[HSE] Co-doped wurtzite ZnO with Co on 33.3% of cation sites, zero pressure, one Zn32Co16O48 SQS, single-domain state (remark: the same calculation in r2SCAN+rVV10 missed its lab check; an electronic state is unsure): piezoelectric strain coefficient d33 = 9.5 pm/V, piezoelectric strain coefficient d31 = -4.5 pm/V, piezoelectric strain coefficient d15 = -9.6 pm/V, clamped-film piezoelectric coefficient d33,f along c = 4.95 pm/V
[DFT-LDA] wurtzite GaN with Sr on 16.7% of the cation sites and Sn on 16.7% of the cation sites, stress-free, one quasi-random Ga32Sr8Sn8N48 cell, single domain (remark: the same calculation in r2SCAN+rVV10 missed its lab check; the gap is narrow, which makes responses unsure; linear only in small strains; functionals disagree widely): piezoelectric strain coefficient d33 = 5.1 pm/V, clamped-film piezoelectric coefficient d33,f along c = 2.73 pm/V
[GGA-PBEsol] wurtzite Zn0.67Mg0.33O doped with In (4.17% of cation sites), charge-compensated by cation vacancies (2.08% of cation sites), zero pressure, one Zn29Mg16In2O48 SQS, single-domain state (remark: the same calculation in r2SCAN+rVV10 missed its lab check; functionals disagree widely): piezoelectric strain coefficient d33 = 23.6 pm/V, clamped-film piezoelectric coefficient d33,f along c = 12.03 pm/V
[GGA-PBEsol] polar orthorhombic (Pca21) Hf0.5Zr0.5O2 with Se on 6.25% of the anion sites, stress-free, one quasi-random Hf16Zr16O60Se4 cell, single domain, axis 1 the long one and 3 along the polarization as counted from fluorite (remark: not checked against measurements): piezoelectric strain coefficient d33 = 1.7 pm/V, piezoelectric strain coefficient d31 = 2.0 pm/V, piezoelectric strain coefficient d32 = -11.4 pm/V, piezoelectric strain coefficient d15 = -3.9 pm/V, piezoelectric strain coefficient d24 = 14.4 pm/V, clamped-film piezoelectric coefficient d33,f along c = -2.55 pm/V